Computed values

When the recoil ejection of H from the surface of H/Si(110) (initially one H atop each surface Si) with 3.2 × 10¹⁴ cm⁻² of added HF (hydrogen at a depth of 0.03 Å from the slab's highest atom, attached through 1 H–Si bond, recoiling perpendicularly outward, 0 K, 1.25 nm² cell) is calculated with HSE06 on r2SCAN geometries (remark: the same calculation in r2SCAN missed its lab check on differences between elements' cohesive energies), the ΔE for removal of neutral H to infinity (all atoms frozen) is 3.84 eV. When the recoil ejection of SiF(OH) from the surface of α-cristobalite SiO2(101) with 4.9 F per nm², then modified (added HF: 0.6 per nm²) (kick along the outward normal to the group SiF(OH) as a whole, which has 2 Si-O bonds to the surface and whose Si lies 1.47 Å below the highest atom, 1.63 nm² cell at 0 K) is calculated with r2SCAN (remark: not checked against measurements), the energy to remove a neutral SiF(OH) fragment to infinity without any relaxation is 10.75 eV. When the recoil ejection of HfF from the surface of hydroxylated monoclinic HfO2(001), with 7.6 bridging OH per nm², then modified (added HF: 5.7 per nm²) (HfF kicked as a whole normal to and out of the surface, 5 Hf-O and 1 Hf-F bonds to the surface, Hf lying 1.93 Å below the top atom, 1.06 nm² lateral cell, 0 K) is calculated with r2SCAN (remark: not checked against measurements), the energy to remove a neutral HfF fragment to infinity without any relaxation is 20.89 eV. When the recoil ejection of Br from the surface of (111) surface of aluminum, initially bare, with 4.8 bromine atoms added per square nanometer (momentum imparted along the outward normal to the topmost atom, Br, held to the surface by 1 Br-Al bond, 0.83 nm² surface cell at 0 K) is calculated with PBEsol on r2SCAN geometries (remark: the same calculation in r2SCAN missed its lab check on differences between elements' cohesive energies), the ΔE for removal of neutral Br to infinity (all atoms frozen) is 4.01 eV. We ran RPBE on r2SCAN geometries on the recoil ejection of RuH from the surface of Ru(0001), with a full layer of H in fcc hollows (outward normal recoil on the RuH moiety as a whole, bridging ligands shared with neighbours included, surface coordination 9 Ru-Ru/2 Ru-H/2 H-Ru, Ru 1.04 Å down from the highest atom, 1.01 nm² surface cell, 0 K) (remark: the same calculation in r2SCAN missed its lab check on differences between elements' cohesive energies) and found that its energy to remove a neutral RuH fragment to infinity without any relaxation is 7.74 eV.